{"compound": "Ag16SiGe", "space_group": "C2/m", "method": "GFN1-xTB (tight binding)", "bulk modulus [GPa]": 113}
{"compound": "BiPd5Se2", "system": "bismuth-site indium in a sheet, 1/4 substitution", "method": "r²SCAN", "work function φ [eV]": 4.94}
{"compound": "U2O2Te", "space_group": "#139", "method": "HSE", "remark": "doubtful", "calculated energy band gap [eV]": 0.00}
{"compound": "Nb2Ta3TiC3", "space_group": "#156", "system": "neutral vacant carbon site (site 1 of 3), cell size N_atoms = 36", "method": "HSE12", "electronic DOS in a window of about ±0.4 eV centered on the Fermi energy [states/eV per atom]": 0.375}
{"compound": "IrAg2F6", "space_group": "#162", "system": "silver-site mercury, 1/6 substitution", "method": "r²SCAN", "substitution energy [eV]": 0.00}
{"compound": "Cr3Si", "space_group": "#223", "system": "silicon-site iron, 12.5% Fe doping", "method": "GGA-PBEsol", "electronic DOS in a window of about ±0.4 eV centered on the Fermi energy [states/eV per atom]": 0.753, "spin polarization near the Fermi level [%]": -3.41, "net spin magnetization integrated over the cell [μ_B]": 1.923, "highest spin moment of any atom [μ_B]": 1.419}
{"compound": "VFe4Al3", "space_group": "P4/mmm", "system": "neutral Fe vacancy (8-fold site), 32-atom cell", "method": "r²SCAN", "remark": "doubtful", "average nearest-neighbor outward relaxation at the defect site [Å]": 0.041, "largest displacement magnitude among host-lattice atoms [Å]": 0.086}
{"compound": "Ga2InAs3", "space_group": "#5", "system": "(100)-oriented surface, 12.3 Å slab", "method": "GGA-PBEsol", "surface formation energy [J m-2]": 0.62}